DFT results

| Formula | Symmetry | System | Theory | Remark | Result |
|---|---|---|---|---|---|
| gas-phase electron–IrH3 collision process yielding the IrH2⁺ fragment ion, a neutral H atom and 2 free electrons | - | - | r2SCAN-D4//ωB97X-D3(BJ) | not checked against measurements | thermochemical threshold at 0 K 12.00 eV |
| gaseous Zn(SiH3)2⁺ | - | doublet, cation of: bis(silyl)zinc | ωB97X-D3(BJ) | - | centre-to-ligand Zn–Si distance 2.498 Å; angle Si-Zn-Si 180 ° |
| amorphous 3:1:1 indium-gallium-zinc oxide | - | O atom (bonded to 3 In and 1 Ga at 1.91 to 2.62 Å), defect-free, melt-quenched sample 1 | HSE06 on r2SCAN geometries | such values missed their lab check; a learned potential made the glass | ¹⁷O NMR quadrupolar coupling parameter C_Q 4.11 MHz |
| adsorbate-free Ge(001)-(2×1) | - | reaction BH3(g) → BH2* + H* (dissociative adsorption; BH2 goes to the B atom and H to the Ge atom) at the two atoms of one dimer (bare Ge and bare B), 2.56 nm² surface cell | HSE06-D3(BJ)//r2SCAN+rVV10 | not checked against measurements | ΔE_ads before reaction (negative if bound) -2.12 eV; energy change on going from the separated reactants to the product -1.68 eV |
| O-site F dopant in amorphous InGaZnO (In/Ga/Zn = 2/1/2) | - | on a threefold O site with Ga (1.82, 1.85 Å) and Zn (1.98 Å) neighbors in the defect-free host, Fermi energy at the conduction band edge, with respect to ½F2 and ½O2 | DD-PBE0 | a learned potential made the glass; not checked against measurements; one site in one model; includes a lasting rearrangement of the glass | formation energy in charge state -1 0.60 eV |
| Cl-covered Pt(111) at a coverage of 7.5 Cl atoms/nm², starting from the clean surface | - | 0.80 nm² surface cell | RPBE//r2SCAN+rVV10 | r2SCAN+rVV10 missed its lab check on level shifts; r2SCAN+rVV10's magnetism here may be an artefact | vacuum level relative to the Fermi level 5.65 eV; modification-induced work function change, ΔΦ 0.15 eV |
| amorphous Al2O3 with 7.2 OH/nm² | - | reaction OH* + BuNH2 → C4H10N* + H2O (BuNH2 = butylamine), 10 Pa gas pressure, 1.11 nm² cell | transition-state theory on r2SCAN+rVV10 | not checked against measurements; one patch of a glass that a learned potential made; the slab has a lower form | Arrhenius activation energy for desorption of the gaseous product at 250 °C 0.71 eV; log10 of the prefactor of desorption of the gaseous product in s⁻¹ at 250 °C 16.5; log10 of the desorption rate constant of the gaseous product in s⁻¹ at 250 °C 9.7 |
| hcp Ru (11-22)[1-100] symmetric tilt grain boundary containing C | - | most energetically favourable interstice, solute density of one atom per 0.95 nm² | r2SCAN | this method missed its lab check | impurity segregation energy, bulk Ru interstitial site as zero (negative = exothermic segregation) -0.87 eV |
| amorphous 1:1:2 indium-gallium-zinc oxide | - | Ga atom (bonded to 4 O; 3.72 Å from the defect) at an O vacancy holding one H (charge -1; as H on metal; the missing O was bonded to 1 In, 1 Ga and 2 Zn; nearest metals Zn at 1.9 Å, Zn at 1.9 Å, In at 2.5 Å, Ga at 2.9 Å and In at 3.4 Å) | LAK on r2SCAN geometries | such values missed their lab check; a learned potential made the glass; it may ionize in a larger cell; metals trap two of the electrons, and in HSE06 such forms are almost never as stable as charge +1; includes a lasting rearrangement of the glass | ⁷¹Ga quadrupolar coupling constant C_Q -16.7 MHz |
| amorphous 2:1:1 indium-gallium-zinc oxide | - | Zn atom (bonded to 4 O; 3.66 Å from the defect) at an O vacancy holding two H (charge +2; as one H on metal and a hydroxyl; the missing O was bonded to 1 In, 1 Ga and 2 Zn; nearest metals In at 1.8 Å, Zn at 2.0 Å, Zn at 2.2 Å, Ga at 2.4 Å and Zn at 3.6 Å) | LAK on r2SCAN geometries | such values missed their lab check; a learned potential made the glass; the sign means little, as η is near 1 | C_Q(⁶⁷Zn) 15.4 MHz |
| amorphous Ta2O5 with a surface OH density of 4.7 nm⁻² | - | reaction O-H* + HfCl4 → O-HfCl3* + HCl (first ligand exchange), 1.27 nm² supercell | r2SCAN+rVV10 | one patch of a glass that a learned potential made | top of the slab's occupied states referenced to vacuum before the step -6.64 eV; vacuum-aligned lowest empty level of the slab before the surface reaction -2.91 eV; change in outward dipole moment per cell from the initial surface to the transition state -1.12 e Å |
| amorphous 2:2:1 indium-gallium-zinc oxide | - | O atom (bonded to 1 In and 2 Ga; 2.58 Å from the defect) at interstitial H (charge -1; as H on metal; nearest metals In at 1.9 Å, In at 2.0 Å, Ga at 2.6 Å, Ga at 3.1 Å and In at 3.1 Å) | LAK on r2SCAN geometries | such values missed their lab check; a learned potential made the glass; usually not the lowest form at this charge | ¹⁷O NMR quadrupolar coupling parameter C_Q 5.46 MHz |
| C dangling bond (backed by three C, a C on a Si site of the top layer) with N in place of the C near the interface of SiO2 on the polar faces of 4H-SiC (model 4) | - | Si-face (0001) 4H-SiC under study at interface 1 with SiO2, defect depth 1.1 Å in the 4H-SiC | r2SCAN | one site in one model; shallow levels aren't counted | favored charge state with the Fermi energy at the 4H-SiC VBM 1 e; lowest-formation-energy charge state at the 4H-SiC conduction band minimum 0.00 e |
| an extra Cu atom in amorphous Zr2Al2O7 | - | charge -1, Fermi level at mid-gap, mean over cells' lowest sites | HSE06 on r2SCAN geometries | not checked against measurements; a learned potential made the glass; charge or spin leaves the guest in some cells; the glass settled further in some cells | solution energy with a gas-phase Cu atom as reference 0.58 eV |
| orthorhombic TiB | Pnma, #62 | r2SCAN-optimized geometry with lattice parameters b < c < a | LAK + Boltzmann transport with a constant mean free path | the same calculation in r2SCAN missed its lab check; so anisotropic that a polycrystal's value can lie far from the mean | weak-field ordinary Hall coefficient at 295 K with the magnetic field along the a axis 0.232 ×10⁻¹⁰ m³/C; initial slope dρ_H/dB of the ordinary Hall resistivity for B ∥ b at 295 K (negative if electron-like) 1.81 ×10⁻¹⁰ m³/C; initial slope dρ_H/dB of the ordinary Hall resistivity at 295 K for B ∥ c (negative if electron-like) 0.413 ×10⁻¹⁰ m³/C; ordinary Hall effect (OHE) coefficient averaged over orientations at 295 K (weak field, negative for electrons) 0.819 ×10⁻¹⁰ m³/C |
| amorphous In-Zn oxide (In:Zn = 5:1) | - | In atom (bonded to 5 O at 2.02 to 2.29 Å), defect-free, quenched sample 2 | LAK on r2SCAN geometries | such values missed their lab check, which had only other elements; a learned potential made the glass | ¹¹⁵In NQCC (C_Q) -413 MHz |